DFT results

- *CH2CHCCH → *CH2CHCC + *H over Mo(111): harmonic transition-state theory on r²SCAN+rVV10//rev-vdW-DF2 (remark: the same calculation in rev-vdW-DF2 missed its lab check on barriers) log10(k1/s⁻¹), forward step, T = 200 °C 10.2, log10(k1/s⁻¹), forward step, T = 300 °C 10.7, log10(k1/s⁻¹), forward step, T = 400 °C 11.1, log10 of the backward rate constant in site⁻¹ s⁻¹ at 300 °C and unit coverages 4.9, log10 of the fraction of gas-phase collisions with the surface that lead to reaction at 300 °C 0.0
- reaction Ru(tmm)* → Ru* + tmm* on Ru(10-15), tmm: trimethylenemethane: harmonic transition-state theory on rev-vdW-DF2 (remark: this method missed its lab check on barriers; the saddle is mainly another motion than the bond's breaking) log10(k1/s⁻¹), forward step, T = 200 °C 8.5, log10(k1/s⁻¹), forward step, T = 300 °C 9.2, log10(k1/s⁻¹), forward step, T = 400 °C 9.7, log10 of the backward rate constant in site⁻¹ s⁻¹ at 300 °C and unit coverages 9.4
- Langmuir–Hinshelwood step cyclo[CCCH2CH2CCCH2CH2](a) + O(a) → cyclo[CCCH2CH2CCCH2CH](a) + OH(a) over Ir(211): harmonic transition-state theory on RPBE//rev-vdW-DF2 log10 of the forward rate constant in site⁻¹ s⁻¹ at 200 °C and unit coverages -4.0, log10 of the forward rate constant in site⁻¹ s⁻¹ at 300 °C and unit coverages -1.0, log10 of the forward rate constant in site⁻¹ s⁻¹ at 400 °C and unit coverages 1.0, log10 of the backward rate constant in site⁻¹ s⁻¹ at 300 °C and unit coverages -2.2
- the reaction SiHF* → SiH* + F* on Si-terminated NiSi2(111): harmonic transition-state theory on rev-vdW-DF2 (remark: this method missed its lab check on barriers) log10(k1/s⁻¹), forward step, T = 200 °C 5.8, log10(k1/s⁻¹), forward step, T = 300 °C 7.0, log10(k1/s⁻¹), forward step, T = 400 °C 7.8, log10 of the backward rate constant in site⁻¹ s⁻¹ at 300 °C and unit coverages 4.4